Within r2SCAN, Zr4AgAu (P4/mmm, No. 123) (remark: metallic, and in good metals electrons carry most of the heat) is found to have a Pugh's ratio B/G of 2.62, a v_l of 4.49 km/s, a transverse sound velocity of 2.26 km/s, an average acoustic velocity of 2.54 km/s, a Debye temp. of 273 K and a minimum lattice thermal conductivity of 0.65 W m⁻¹ K⁻¹.
Cu2ZnSiSe2S2 (Fmm2, No. 42) was studied in r2SCAN, where its Pugh's ratio B/G equals 2.29, its v_l equals 5.15 km/s, its transverse sound velocity equals 2.70 km/s, its average acoustic velocity equals 3.02 km/s, its Debye temp. equals 335 K and its minimum lattice thermal conductivity equals 0.81 W m⁻¹ K⁻¹.
CaMn(SO4)2 (C2/m, No. 12) was studied in r²SCAN+U, where its Pugh's ratio B/G equals 1.79, its v_l equals 5.76 km/s, its transverse sound velocity equals 3.26 km/s, its average acoustic velocity equals 3.63 km/s, its Debye temp. equals 460 K and its minimum lattice thermal conductivity equals 1.2 W m⁻¹ K⁻¹.
KSr3RhO6 (R-3c, No. 167) was studied in r2SCAN, where its Pugh's ratio B/G equals 1.83, its v_l equals 5.39 km/s, its transverse sound velocity equals 3.03 km/s, its average acoustic velocity equals 3.37 km/s, its Debye temp. equals 409 K and its minimum lattice thermal conductivity equals 1.1 W m⁻¹ K⁻¹.